Simulation summary

r²SCAN predicts that Co2 Si2 Ta1 V1 [Pmc21] has a bulk elastic modulus of 241 GPa.
r²SCAN predicts that O6 Sr1 V2 [C2/m] has a bulk elastic modulus of 47 GPa.
r²SCAN predicts that Na1 Se4 Y3 [Pm-3m] has a bulk elastic modulus of 73 GPa.
r2SCAN+U predicts that Co6 Cu7 O14 Sc1 [R-3] has a bulk elastic modulus of 188 GPa.